Computed values

crystal  space group  system  theory  surface formation energy [J/m^2]
LiTeBr4  #66  (100) surface plane  r2SCAN+rVV10  0.25